First-principles data

| Formula | Space group | System | Theory | Remark | Result |
|---|---|---|---|---|---|
| tetragonal MgCs₂I₂Cl₂ | I4/mmm, #139 | - | DFT-r2SCAN | - | mass per unit volume 3.895 g cm⁻³; average distance from each atom to its closest neighbor 2.994 Å; cell parameter a 5.317 Å; c 18.55 Å; average nearest-neighbor distance for chlorine atoms 2.658 Å; average nearest-neighbor distance for iodine atoms 2.899 Å |
| tetragonal AuCa₂ | I4/mmm, #139 | - | HISS | - | calculated band gap 0.00 eV |
| monoclinic vanadium tetraphosphide (VP₄) | C2/c, #15 | (100) plane strained biaxially by -2.4% | DFT-HSE06 | without LO-TO splitting | highest phonon wavenumber at q = 0 (without LO–TO splitting) 535 cm⁻¹ |
| monoclinic PbB₂Se₂S₂ | C2, #5 | - | DFT-HSE06 | - | calculated band gap 2.90 eV |
| Sc3Se2S | Immm | +2% uniaxial strain along [001] | HSE12s | - | calculated band gap 0.00 eV |
| Sc3IrGa5 | P-62m | - | DFT-PBEsol | - | V/N 17.0 Å³ per atom |
| tetragonal Lu₂Ba₂O₅ | P4/mmm, #123 | - | DFT-r2SCAN | without LO-TO splitting | highest phonon wavenumber at q = 0 (without LO–TO splitting) 724 cm⁻¹ |
| orthorhombic Al₃InP₂As₂ | Cmm2, #35 | - | DFT-HSE06 | - | max. Γ phonon freq. (computed cell) 412.1 cm⁻¹ |